We ran GGA-PBE on a neutral Ni vacancy in rhombohedral Co3 Ni1 Si4 (space group R3, #146) (cell size N_atoms = 32) and found that its average DOS within approximately ±0.4 eV of the Fermi level is 0.363 states/eV per atom. We ran GGA-PBEsol on Os4GeSn3 (space group R3) and found that its E_form is 0.37 eV/atom. We ran MACE-MPA-0+D3(BJ) (machine-learned potential) on a neutral Hf-on-Zr antisite in trigonal Hf2 Se6 Zr1 (space group P-3m1, #164) (36-atom supercell, referenced to the pure elements) and found that its formation energy is -0.08 eV. We ran LDA on t-barium tetrafluorostannate and found that its calculated lowest direct bandgap is 3.510 eV. We ran HSE06@PBE on rhombohedral B4 N3 P1 (space group R-3m, #166) and found that its calculated lowest direct bandgap is 3.947 eV. We ran GGA-PBEsol on cubic Rb2AgSbCl6 and found that its ω_max(Γ) of the simulation cell is 277.9 cm-1. We ran rev-vdW-DF2 on WMoSe2Te2 (space group P-6m2) and found that its G_H is 34.99 GPa, its VRH Young's modulus is 83.66 GPa, its second-order elastic constant C11 is 157.2 GPa and its second-order elastic constant C12 is 32.80 GPa. When orthorhombic Al2 Co1 Ni1 (space group Cmcm, #63) is calculated with MACE-MPA-0 (machine-learned potential) (remark: without LO-TO splitting), the highest Γ-point phonon frequency is 348 cm-1. When the (110) surface plane of orthorhombic Mo1 Si4 Ti1 (space group F222, #22) (4.0 Å thin film) is calculated with GGA-PBEsol (remark: doubtful: it includes the strain energy of another functional's geometry), the surface energy per unit area is 2.22 J/m². We ran revPBE on β-quartz germania and found that its E_form is -1.39 eV/atom. In the lab, GeO2 (hexagonal, P3121) shows a formation enthalpy of -551 kJ/mol (298 K). When the (11-20) surface plane of trigonal lithium indium telluride (space group P3m1, #156) (6.8 Å thin film) is calculated with LDA, the EA is 4.28 eV. We ran GGA-PBEsol on a neutral Li-on-vanadium antisite in orthorhombic Al1 Li2 O4 V1 (space group Pmmn, #59) (cell size N_atoms = 32) and found that its net μ_spin per cell is 4 μB and its largest on-site spin moment is 1.055 μB. We ran GGA-PBE on a thin film exposing the (001) face of indium (approximately 12 Å thick, with Ag on the outermost In sites) and found that its WF is 4.08 eV. When tetragonal hafnium titanate (space group P-42_1m, #113) is calculated with GGA-PBEsol, the lattice parameter a is 4.711 Å, the unit-cell parameter c is 6.158 Å, the crystal density is 7.056 g/cm^3, the average distance from each atom to its closest neighbor is 1.968 Å and the minimum nearest-neighbour distance is 1.937 Å. As measured, HfTiO4 (Pbcn) has a density of 7.21 g/cm³. We ran r²SCAN on a thin film exposing the (111) face of Cu1 Ni3 (approximately 8 Å thick, with Pt on the outermost Cu sites) and found that its average DOS within approximately ±0.2 eV of the Fermi level is 0.948 states/eV per atom, its spin polarization ratio near the Fermi energy is -79.47 % and its largest on-site spin moment is 0.800 μB. When the (11-20) surface plane of trigonal Al1 Ga1 N2 (space group P3m1, #156) (9.4 Å thin film) is calculated with GGA-PBE (remark: doubtful: it includes the strain energy of another functional's geometry), the surface energy per unit area is 2.01 J/m².